Simulation summary

With r2SCAN, we obtain for tetragonal SrCaCu2O4 (P4/mmm) a largest local moment of 0.46 Bohr magnetons, a spontaneous magnetization of 0.00 T and an energy advantage of parallel spin alignment over the best alternative arrangement of -34 meV per magnetic atom.

Calculations on triclinic CuFe2(AsO4)2(OH)2 (P-1) with r2SCAN+U yield a largest local moment of 3.96 Bohr magnetons and a spontaneous magnetization of 0.00 T.